PBEsol gives Fe2LaSn (No. 194) a bulk modulus of 83 GPa.
r2SCAN+D3(BJ) gives C10H16N2O3S4 (No. 15) (remark: without LO-TO splitting) a maximum zone-center phonon frequency (no LO-TO splitting) of 3267 cm⁻¹.